| crystal | symmetry | method | remark | highest phonon wavenumber at q = 0 (without LO–TO splitting) [cm-1] |
|---|---|---|---|---|
| orthorhombic ordered Sc0.875Ga0.125N | Cmmm, #65 | r²SCAN | without LO-TO splitting | 663 |
| tetragonal ordered Ba2Mg0.5Cd0.5 | P4/mmm, #123 | HSE | without LO-TO splitting | 156 |